{"formula": "Pd2Ti", "sg": "I4/mmm", "case": "Na_Ti, 1/9 substitution", "xc": "hybrid DFT (HSE06)", "density of states N(E) averaged over approximately EF ± 0.4 eV [states/eV per atom]": 0.471}
{"formula": "Co7Fe3", "sg": "P-6m2", "case": "Zn_Co (site 1 of 4), x_Zn = 4.76%", "xc": "DFT (PBEsol)", "density of states N(E) averaged over approximately EF ± 0.4 eV [states/eV per atom]": 1.357, "degree of spin polarisation around EF [%]": -12.89, "M_tot per cell [μB]": 47.94, "largest local magnetic moment (spin contribution) [μB]": 2.076}
{"formula": "Pb4Si4Ge5C3", "sg": "Imm2", "xc": "vdW-DF2", "remark": "doubtful: it relaxed to a cell whose proportions differ from the given one's by over 8%", "density of states N(E) averaged over approximately EF ± 0.4 eV [states/eV per atom]": 0.435}
{"formula": "SnCu4Ba2Sb3", "sg": "P-4m2", "case": "neutral V_Sb (5-fold site), cell size N_atoms = 30", "xc": "hybrid DFT (HSE06)", "density of states N(E) averaged over approximately EF ± 0.4 eV [states/eV per atom]": 0.297}